First-principles data

Crystal & Symmetry & Theory & Remark & r2SCAN+U phonon thermal conductivity in the a direction at 300 K from Boltzmann transport theory [W/mK] & Lattice thermal conductivity along the b axis at 300 K (BTE, r2SCAN+U) [W/mK] & c-axis lattice thermal conductivity at 300 K from the Boltzmann transport equation with r2SCAN+U [W/mK] & Maximum directional κ$_{L}$ at 300 K from the r2SCAN+U phonon Boltzmann transport equation [W/mK] & Average κ$_{L}$ at 300 K without isotope scattering (r2SCAN+U, phonon BTE) [W/mK] \\
\hline
CdNi$_{2}$TeO$_{6}$ & R3 & r2SCAN+U & without scattering by spins & 6.64 & 6.64 & 6.07 & 6.64 & 6.53 \\
CaCuO$_{2}$ & P4/mmm & r2SCAN+U & without scattering by spins & 11.28 & 11.28 & 7.61 & 11.28 & 10.20 \\
CuGeO$_{3}$ & R$\bar{3}$ & r2SCAN+U & without scattering by spins & 3.04 & 3.04 & 3.81 & 3.81 & 3.32 \\
Sr$_{6}$MnSc(BO$_{3}$)$_{6}$ & P$\bar{1}$ & r2SCAN+U & without scattering by spins & 2.22 & 2.25 & 2.19 & 2.61 & 2.31 \\
CsNiAsO$_{4}$ & R$\bar{3}$ & r2SCAN+U & without scattering by spins & 4.62 & 4.62 & 1.42 & 4.62 & 3.57 \\
Ni$_{3}$Mo$_{2}$O$_{8}$(TeO$_{3}$) & C2/m & r2SCAN+U & without scattering by spins & 5.38 & 4.92 & 3.87 & 5.54 & 4.82 \\
CuCrO4 & P-1 & r2SCAN+U & without scattering by spins & 3.77 & 3.96 & 3.19 & 6.69 & 4.44 \\
La$_{2}$NiO$_{4}$ & P4$_{2}$/ncm & r2SCAN+U & without scattering by spins & 2.76 & 2.76 & 2.90 & 2.90 & 2.82 \\